{"compound": "ordered Sn₀.₁₂₅Si₀.₈₇₅", "space_group": "#8", "method": "r2SCAN meta-GGA", "volume [Å³/atom]": 21.7}
{"compound": "NiRu2", "space_group": "P-3m1", "method": "SevenNet-l3i5 (machine-learned potential)", "volume [Å³/atom]": 13.4}
{"compound": "Nb2Ru3", "space_group": "I4/mmm", "method": "r2SCAN meta-GGA", "volume [Å³/atom]": 15.6}
{"compound": "RbLiHgTe", "space_group": "F-43m", "method": "HSE06 hybrid DFT", "volume [Å³/atom]": 32.7}
{"compound": "CaSnSe₂", "space_group": "#123", "method": "HSE06 hybrid DFT", "volume [Å³/atom]": 26.8}
{"compound": "SrN₆", "space_group": "#70", "method": "r2SCAN meta-GGA", "volume [Å³/atom]": 14.9}
{"compound": "La₄Al₂O", "space_group": "#139", "method": "SevenNet-0 (machine-learned potential)", "volume [Å³/atom]": 28.9}
{"compound": "cubic double perovskite Sr₂AlTaO₆", "system": "at p = 10 GPa", "method": "GGA-PBEsol", "volume [Å³/atom]": 11.2}